DFT results

Within DFT (r2SCAN), rhombohedral V2CH (R-3m, No. 166) is found to have a r2SCAN resistivity of a square wire of width 8 nm at room temperature of 26.1 μΩ-cm.
Within DFT (r2SCAN), tetragonal YNi4As2 (P42/mnm, No. 136) is found to have a r2SCAN resistivity of a square wire of width 8 nm at room temperature of 35.2 μΩ-cm.
Within DFT (r2SCAN), tetragonal LiAg4 (I4/mmm, No. 139) is found to have a r2SCAN resistivity of a square wire of width 8 nm at room temperature of 12.3 μΩ-cm.
tetragonal Li2CaAg4 (I4/mmm, No. 139) was studied in DFT (r2SCAN), where its r2SCAN resistivity of a square wire of width 8 nm at room temperature equals 25.2 μΩ-cm.
Sc3GeSe2 (Immm) was studied in DFT (r2SCAN), where its r2SCAN resistivity of a square wire of width 8 nm at room temperature equals 29.8 μΩ-cm.
Within DFT (r2SCAN), Hf2GaC (P63/mmc) is found to have a r2SCAN resistivity of a square wire of width 8 nm at room temperature of 24.9 μΩ-cm.
Within DFT (r2SCAN), orthorhombic Li3B2C6 (Fmm2, No. 42) is found to have a r2SCAN resistivity of a square wire of width 8 nm at room temperature of 20.8 μΩ-cm.
ErNiZnSi2 (I-4m2) was studied in DFT (r2SCAN), where its r2SCAN resistivity of a square wire of width 8 nm at room temperature equals 36.4 μΩ-cm.